Calculated properties

With DFT (PBEsol), we obtain for ordered In$_{0.5}$Al$_{0.5}$Sb in R3m (ε$_{biax}$ = +2% in the (0001) plane) a theoretical E$_{g}$^dir of 0.306 eV.

Calculations on NaC$_{9}$H$_{7}$O$_{7}$ in P$\bar{1}$ ([001] axis strained uniaxially by -1%) with r2SCAN meta-GGA (remark: without LO-TO splitting) yield a highest phonon wavenumber at q = 0 (without LO–TO splitting) of 3606 cm-1.